According to r2SCAN, intermetallic FeCu2 (space group I4/mmm) has a mean ε2 over 800–2500 nm (interband only, no Drude term) of 21.

According to r2SCAN, HfPtZn (space group P-62m) has a mean ε2 over 800–2500 nm (interband only, no Drude term) of 35.

According to r2SCAN, CaCrAs2 (calcium chromium arsenide) (space group R-3m) has a mean ε2 over 800–2500 nm (interband only, no Drude term) of 17.

According to r2SCAN, TaNb6W (space group P4/mmm) has a mean ε2 over 800–2500 nm (interband only, no Drude term) of 13.

According to r2SCAN, Mg2HfRh4Ga (space group P4/mmm) has a mean ε2 over 800–2500 nm (interband only, no Drude term) of 27.

At the r2SCAN level, intermetallic Pd6Ag5Al (space group Cmmm) shows a mean ε2 over 800–2500 nm (interband only, no Drude term) of 28.

At the r2SCAN level, La2Cu3AuGe4 (space group P-4m2) shows a mean ε2 over 800–2500 nm (interband only, no Drude term) of 33.

According to r2SCAN+rVV10, La6P5Se (space group C2/m) has a mean ε2 over 800–2500 nm (interband only, no Drude term) of 0.50.

At the r2SCAN level, MgRuB2 (magnesium ruthenium boride) (space group Pnma) shows a mean ε2 over 800–2500 nm (interband only, no Drude term) of 43.

At the r2SCAN level, Hf3ZrAu2 (space group P4mm) shows a mean ε2 over 800–2500 nm (interband only, no Drude term) of 34.

At the r2SCAN level, Mg2Pd3 (space group P4/mmm) shows a mean ε2 over 800–2500 nm (interband only, no Drude term) of 28.

At the r2SCAN level, intermetallic YCoAl3 (space group Pnma) shows a mean ε2 over 800–2500 nm (interband only, no Drude term) of 36.

At the r2SCAN level, CrB-type SrSi shows a mean ε2 over 800–2500 nm (interband only, no Drude term) of 9.1.

At the r2SCAN level, La2RhB10 (space group Pbam) shows a mean ε2 over 800–2500 nm (interband only, no Drude term) of 13.

At the r2SCAN level, La3Rh4As4 (lanthanum rhodium arsenide) (space group Immm) shows a mean ε2 over 800–2500 nm (interband only, no Drude term) of 22.

According to r2SCAN, Y3Au4Ge2Si2 (space group Immm) has a mean ε2 over 800–2500 nm (interband only, no Drude term) of 23.

According to r2SCAN+rVV10, Ti3NbS8 (titanium niobium sulfide) (space group R-3m) has a mean ε2 over 800–2500 nm (interband only, no Drude term) of 6.7.

At the r2SCAN level, Ca3RuGa3Ge2 (space group P-62m) shows a mean ε2 over 800–2500 nm (interband only, no Drude term) of 24.

At the r2SCAN level, HfGeSe (space group P4/nmm) shows a mean ε2 over 800–2500 nm (interband only, no Drude term) of 11.

According to r2SCAN, intermetallic Mg2Ir2Zn (space group P4/mbm) has a mean ε2 over 800–2500 nm (interband only, no Drude term) of 8.8.

At the r2SCAN level, La2ZrIr3Ge4 (lanthanum zirconium iridium germanide) (space group P-4m2) shows a mean ε2 over 800–2500 nm (interband only, no Drude term) of 27.

According to r2SCAN, CoNi3Ge4 (cobalt nickel germanide) (space group Pm) has a mean ε2 over 800–2500 nm (interband only, no Drude term) of 23.

At the r2SCAN level, Sr2CuGe2Si (space group Fmmm) shows a mean ε2 over 800–2500 nm (interband only, no Drude term) of 13.

At the r2SCAN level, Mg3Ru3Ga2B (magnesium ruthenium gallium boride) (space group P-62m) shows a mean ε2 over 800–2500 nm (interband only, no Drude term) of 35.